Calculated properties

1. ZnCoTeO6 (P-31c, no. 163), temperature: 600 K: r2SCAN+U lattice thermal conductivity (a) 3.5 W/(m K), lattice thermal conductivity (b) 3.5 W/(m K), lattice thermal conductivity (c) 2.3 W/(m K)
2. ordered GaSb0.25As0.75 (P-43m, no. 215), temperature: 300 K: r2SCAN+rVV10 lattice thermal conductivity 29 W/(m K), isotopically pure lattice thermal conductivity 29 W/(m K), lattice thermal conductivity in 100 nm grains 11 W/(m K), lattice thermal diffusivity 18 mm²/s, isochoric heat capacity 1.62 MJ/(m³ K), heat capacity weighted anharmonic linewidth percent of frequency 0.58
3. Cr3Si-type Nb3Pt, temperature: 600 K: r²SCAN (remark: metallic, and in good metals electrons carry most of the heat; by PBEsol + spin-orbit coupling, their part is 2.6 W/(m K) at 300 K; the lattice part leaves out scattering by electrons, so may be too high) lattice thermal conductivity 6.4 W/(m K), isotopically pure lattice thermal conductivity 6.4 W/(m K), lattice thermal conductivity in 100 nm grains 5.0 W/(m K), lattice thermal diffusivity 2.7 mm²/s, isochoric heat capacity 2.37 MJ/(m³ K), heat capacity weighted anharmonic linewidth percent of frequency 1.3
4. Pr3WO6(BO3) (P63, no. 173), temperature: 300 K: r²SCAN lattice thermal conductivity (a) 2.4 W/(m K), lattice thermal conductivity (b) 2.4 W/(m K), lattice thermal conductivity (c) 2.6 W/(m K)
5. MgZr2O5 (Cmcm), at 300 K: r²SCAN lattice thermal conductivity 9.4 W/(m K), isotopically pure lattice thermal conductivity 9.5 W/(m K), lattice thermal conductivity in 100 nm grains 5.1 W/(m K), lattice thermal diffusivity 4.0 mm²/s, isochoric heat capacity 2.34 MJ/(m³ K), heat capacity weighted anharmonic linewidth percent of frequency 2.6
6. Zn2GaCr3Se8 (zinc gallium chromium selenide) (R-3m, no. 166), temperature: 300 K: r²SCAN lattice thermal conductivity 7.7 W/(m K), isotopically pure lattice thermal conductivity 7.9 W/(m K), lattice thermal conductivity in 100 nm grains 3.7 W/(m K), lattice thermal diffusivity 4.2 mm²/s, isochoric heat capacity 1.84 MJ/(m³ K), heat capacity weighted anharmonic linewidth percent of frequency 1.1
7. BiIrS (P213), at 300 K: r²SCAN lattice thermal conductivity 16 W/(m K), isotopically pure lattice thermal conductivity 16 W/(m K), lattice thermal conductivity in 100 nm grains 7.1 W/(m K), lattice thermal diffusivity 8.3 mm²/s, isochoric heat capacity 1.94 MJ/(m³ K), heat capacity weighted anharmonic linewidth percent of frequency 0.31
8. bulk Janus 2H-molybdenum sulfide selenide, temperature: 600 K: r2SCAN+rVV10 lattice thermal conductivity (a) 33 W/(m K), lattice thermal conductivity (b) 33 W/(m K), lattice thermal conductivity (c) 1.7 W/(m K)